First-principles data

CaCu (Pm-3m, cubic) | GGA-PBEsol | ΔHf: 0.00 eV/atom